Computed values

Formula; Space group; System; Theory; Lowest optical phonon at the zone centre (negative if imaginary) [cm⁻¹]
CaGeSi; Imma, no. 74; -; PET-OMAD-S (machine-learned potential); 73.30
Rb3Bi3Te2SSe3; Cm; on the lattice of K3Bi3Te2SSe3; r²SCAN; 41.70
magnesium acetylide; P4_2/mnm, no. 136; -; BEEF-vdW; -79.52
AgAlTe2; R-3m; -; MACE-MPA-0 (machine-learned potential); 49.51